Simulation summary

amorphous SiO2 slab bearing 4.1 OH per square nanometer of surface, band of the Si-O stretch of OH bonded to Si (mixed with the motion of the slab's own bonds; bend of OH bonded to Si; one mode per cell) at the reacting site after the step O-H* + O-SiCl3* → (O)2SiCl2* + HCl (earlier: SiCl4 binds at O-H and loses Cl as HCl), supercell cross-section 1.5 nm² by r2SCAN+rVV10 (remark: one small patch, and a learned potential made the glass; the product may have lower forms) → mean bond distance of the stretching bonds 1.600 Å, bond-parallel Cartesian force constant k_∥ between the two bonded atoms 31.3 eV/Å², fraction of the band's vibrational character from the assigned motion 49 %
otherwise H-terminated Si(001)-2×1, band of the Si-Cl stretch of Cl bonded to Si (mixed with the motion of the slab's own bonds; one mode per cell) at the reacting site before the step Cl* + H* → HCl(g) (with both atoms from the first of two neighbouring top atoms that aren't dimerised (SiH-Cl and SiH-H); each site atom also has an outer H), supercell cross-section 2.4 nm² by r2SCAN+rVV10 → mean bond distance of the stretching bonds 2.072 Å, bond-parallel Cartesian force constant k_∥ between the two bonded atoms 13.7 eV/Å²
β-Si3N4(0001) with 6.0 NH2 and 6.0 NH per nm², band of the N-H stretch of hydrogen-bonded NH2 bonded to Hf and Si (one mode per cell) at the reacting site after the step N-HfCl3* + NH3 → N-HfCl2(NH2)* + HCl (earlier: HfCl4 binds at N-H and loses Cl as HCl), 1.5 nm² cell by rev-vdW-DF2 (remark: the product may have lower forms) → mean bond distance of the stretching bonds 1.045 Å